First-principles data

Sr2HfO3F2 [P4/nmm] by r2SCAN (remark: without LO-TO splitting) → maximum zone-center phonon frequency (no LO-TO splitting) 754 1/cm
Ti2TaSb [P4/mmm] by PBEsol (remark: without LO-TO splitting) → maximum zone-center phonon frequency (no LO-TO splitting) 256 1/cm
InAl3AsP3 [R3m] by PBEsol (remark: without LO-TO splitting) → maximum zone-center phonon frequency (no LO-TO splitting) 450 1/cm
ordered Cs$_{0.5}$Rb$_{0.5}$LiS [P4mm, no. 99] by PBEsol (remark: without LO-TO splitting) → maximum zone-center phonon frequency (no LO-TO splitting) 390 1/cm
Zn$_4$Hg$_3$Te$_7$ [I$\bar{4}$m2, no. 119] by PET-OMAD-S (machine-learned potential) (remark: without LO-TO splitting) → maximum zone-center phonon frequency (no LO-TO splitting) 188 1/cm
HgSnSe$_2$ [P6$_3$mc, no. 186] by vdW-DF2 (remark: without LO-TO splitting) → maximum zone-center phonon frequency (no LO-TO splitting) 158 1/cm
Fr2ZnCdI6 [P-3m1], on the lattice of Fr2MgZnI6 by PBEsol (remark: without LO-TO splitting) → maximum zone-center phonon frequency (no LO-TO splitting) 150 1/cm
AgAuF$_6$ [R$\bar{3}$, no. 148] by WC (remark: doubtful: it relaxed to a cell whose proportions differ from the given one's by over 8%; without LO-TO splitting) → maximum zone-center phonon frequency (no LO-TO splitting) 554 1/cm
GaNa$_4$Br$_5$ [I4/m, no. 87] by PBEsol (remark: without LO-TO splitting) → maximum zone-center phonon frequency (no LO-TO splitting) 160 1/cm
WSrCa$_2$O$_6$ [C2/m, no. 12] by r2SCAN (remark: without LO-TO splitting) → maximum zone-center phonon frequency (no LO-TO splitting) 810 1/cm
ordered In$_{0.75}$Ga$_{0.25}$Sb [Pm, no. 6] by PBEsol (remark: without LO-TO splitting) → maximum zone-center phonon frequency (no LO-TO splitting) 201 1/cm
Rb$_2$SeBr$_4$ [I4/mmm, no. 139], -1% equibiaxial strain in (110) by PBEsol (remark: without LO-TO splitting) → maximum zone-center phonon frequency (no LO-TO splitting) 180 1/cm